Calculated properties

Formula	Symmetry	Case	Functional	Remark	Result
ZnAuPt$_{2}$Ba$_{4}$	P-6m2	-	DFT (PBEsol)	-	N(E) within ~0.4 eV of E$_{F}$ 0.751 states/eV per atom
Ba3PtPd4Au4	C2/m	1 + 1 superlattice	r2SCAN+SOC	-	N(E) within ~0.4 eV of E$_{F}$ 0.312 states/eV per atom
Pt$_{2}$Fe$_{4}$NbTa	P4/mmm	periodic 2/2 multilayer	DFT (PBEsol)	-	N(E) within ~0.4 eV of E$_{F}$ 0.886 states/eV per atom; electron spin polarization in an energy window around E$_{F}$ -51.38 %; largest atomic spin magnetic moment 1.696 μB; magnetocrystalline anisotropy energy E$_{MCA}$ (positive favors an easy axis) 0.491 meV atom⁻¹; MAE per unit volume (positive for easy-axis anisotropy) 5.929 MJ/m³; local orbital moment on the most magnetic species 0.045 μB
Co$_{2}$CaSiGe	I4mm	-	hybrid DFT (HSE06)	-	N(E) within ~0.4 eV of E$_{F}$ 0.234 states/eV per atom
NiCoTa$_{4}$	Cmmm	periodic 2/2 multilayer	DFT (PBEsol)	-	N(E) within ~0.4 eV of E$_{F}$ 0.914 states/eV per atom
SnZr$_{3}$	P6$_{3}$/mmc	-	WC	-	N(E) within ~0.4 eV of E$_{F}$ 0.996 states/eV per atom
Ir$_{2}$Nb$_{2}$SiGe	P-6m2	-	r2SCAN+SOC	-	N(E) within ~0.4 eV of E$_{F}$ 0.315 states/eV per atom
Gd2Ni2SnGe	P-6m2	1 + 1 superlattice	DFT (r2SCAN)	-	N(E) within ~0.4 eV of E$_{F}$ 0.637 states/eV per atom; electron spin polarization in an energy window around E$_{F}$ 0.36 %; largest atomic spin magnetic moment 6.813 μB
NbSeS	C2/m	-	r2SCAN+rVV10	-	N(E) within ~0.4 eV of E$_{F}$ 0.519 states/eV per atom
Ir$_{5}$WTi$_{3}$Ta$_{3}$	Cmm2	periodic 1/1 multilayer	DFT (r2SCAN)	-	N(E) within ~0.4 eV of E$_{F}$ 0.607 states/eV per atom
Co$_{2}$TiAs$_{2}$	P-3m1	-	mBEEF	doubtful: the average over energy may be far from the value at the Fermi level itself, and can even change the other way	N(E) within ~0.4 eV of E$_{F}$ 0.755 states/eV per atom
LaIr2AsSi	I4mm	-	hybrid DFT (HSE06)	-	N(E) within ~0.4 eV of E$_{F}$ 0.284 states/eV per atom